Simulation summary

formula & symmetry & case & theory & remark & result \\
\hline
amorphous Al2O3 on an amorphous InGaZnO4 substrate & - & In atom (bonded to 1 N at 2.12 Å and 5 O at 2.17 to 2.45 Å; bonded to the added N; 1.0 Å into the amorphous InGaZnO4 from the interface) at an O vacancy with added N (charge -1; 0.1 Å into the amorphous InGaZnO4 from the interface) in a stack & HSE06 ΔSCF & atoms' shifts narrowly missed their lab check; one small model of the interface; includes a wider rearrangement of the stack & core-level In 3d binding-energy shift (relative to the same atom without the defect) -0.52 eV \\
Si(111) surface with each topmost Si atom bonded to one H atom & - & etch step (*Si)GeCl3 + HF(g) + H2O(g) → *SiH + GeCl3F(g) + H2O(g) (HF breaking the last Ge-Si back bond, with H2O as the proton's relay), simulation cell of 1.15 nm² & r2SCAN+rVV10 & - & change in the cell's outward dipole (at the transition state, from the surface before the step) 0.09 e Å; Hirshfeld charge of the reacting Si atom (at the transition state) 0.02 e; Hirshfeld charge of the reacting Ge atom (at the transition state) 0.38 e; Hirshfeld charge of the reacting F atom (at the transition state) -0.21 e; Hirshfeld charge of the reacting O atom (at the transition state) -0.14 e; change in the cell's outward dipole (after the step, with any gaseous product gone, from the surface before the step) 0.42 e Å \\
α-quartz SiO2(10-10) with a vicinal OH density of 7.6 per nm² & - & band of the O-H stretch of hydrogen-bonded OH bonded to Si (3 modes per cell) at the reacting site before the step O-H* + HfCl4 → O-HfCl3* + HCl, in-plane cell area of 1.3 nm² & r2SCAN+rVV10 & such values missed their lab check in r2SCAN+rVV10 & harmonic wavenumber (intensity-weighted mean) 3406 cm-1; harmonic wavenumber with D in place of H 2484 cm-1 \\
amorphous In-Ga-Zn oxide (In:Ga:Zn = 1:3:6) & - & O atom (bonded to 1 In, 1 Ga and 2 Zn; 2.81 Å from the defect) at interstitial H (charge -1; as H on metal; nearest metals In at 1.8 Å, Zn at 1.9 Å, Zn at 2.5 Å, Zn at 3.0 Å and Zn at 3.0 Å) & r2SCAN & not checked against measurements; a learned potential made the glass; usually not the lowest form at this charge; without the cell's charged background, about 0.2 eV higher per unit of positive charge; with the core hole its sign may differ & initial-state O 1s binding-energy shift (relative to its element's mean in the defect-free film) -0.43 eV; initial-state O 1s binding-energy shift (relative to the same atom without the defect) -0.34 eV \\
vanadium disilicide (VSi2) & P6222 & O interstitial, energetically most favorable site, O supplied by H2O precursor, H2 given off & RPBE on rescaled r2SCAN geometries & not checked against measurements & solution energy (without zero-point energy) 2.93 eV; solution energy (with zero-point energy from r2SCAN) 2.75 eV \\
amorphous In-Ga-Zn-O (In:Ga:Zn = 1:2:1) & - & Ga atom (bonded to 5 O; 2.41 Å from the defect) at interstitial H (charge -1; as a hydroxyl; nearest metals Ga at 2.4 Å, Ga at 2.4 Å, In at 2.8 Å, Ga at 2.9 Å and Ga at 3.0 Å) & LAK on r2SCAN geometries & such values missed their lab check; a learned potential made the glass; it may ionize in a larger cell; metals trap two of the electrons, and in HSE06 such forms are almost never as stable as charge +1; includes a lasting rearrangement of the glass & quadrupole coupling C_Q of ⁷¹Ga 26.3 MHz \\
β-silicon nitride & - & substitutional C on the Si site next to substitutional Mg on the Si site, lowest-energy structure taken separately for each charge & HSE06 & not checked against measurements & relaxation volume (charge -1, Fermi level at the valence band top) 4.9 Å³; relaxation volume (charge -1, Fermi level at the conduction band bottom) 2.7 Å³ \\
thermal ALD cycle Ru(Me-amd)2(CO)2 / purge / NH3 / purge for Ru on Ru(10-11) & - & doses: 10 Pa for 2 s then 100 Pa for 10 s, with 5 s purges, Me-amd: N,N'-dimethylacetamidinate & a mean-field microkinetic model on optB88-vdW//rev-vdW-DF2 (worse than guessing on published processes) & this model missed its lab check; the precursor already loosens a ligand as it lands; the model has no sink for the precursor's carbon, so any that stays limits growth; no sign that the precursor is stable & highest temperature of the ALD window (scanned from 50 to 400 °C) 400 °C \\
zinc-blende SiGe & F-43m & B on Si's site next to a vacancy of Si, an ordered alloy, net spin 1 μB at charge -2 and 0 μB at charge -3 & r2SCAN & the spin is unsure; the same atoms are lower as another defect; the pair isn't bound at some charges; one charge would lose its carrier to a band; this method missed its lab check & transition level above valence band (-2/-3) 0.84 eV; transition level below conduction band (-2/-3) -0.06 eV \\
one Sn adatom at the A step of Ir(111), the step with a square microfacet & - & - & PBEsol & the same calculation in r2SCAN+rVV10 missed its lab check on metal adatoms & adsorption energy at the step's foot, from the free atom (negative if bound) -6.182 eV \\
cubic scandium oxide & Ia-3 & substitutional Ni on the Sc site, Wyckoff 8a site, 6-fold coordinated by O, mean neighbour distance 2.12 Å & HSE06 & this method missed its lab check on levels & zero phonon line (electron capture at charge 0) 4.21 eV; relaxation energy (electron capture at charge 0) 1.35 eV; mean phonon energy (electron capture at charge 0) 69 meV; lower bound on the Huang Rhys factor (electron capture at charge 0) 19.5; classical barrier to nonradiative capture (electron capture at charge 0) 1.52 eV; emission peak if radiative (electron capture at charge 0) 2.86 eV \\
rutile germanium dioxide & - & substitutional Si on the Ge site next to a vacant Ge site, charge -2, spin 1, about C1 symmetry, nucleus: O with 3 Ge at 1.86 to 1.93 Å, 2.56 Å from the atom with the most spin & DD-PBE0 on HSE06 geometries & - & isotropic ¹⁷O hyperfine coupling a -2.56 MHz; axial ¹⁷O hyperfine coupling b (A∥ = a + 2b) -2.20 MHz; quadrupole coupling eQVzz/h of ¹⁷O 7.59 MHz; net spin on the atom (in its Voronoi cell) 0.022 electrons \\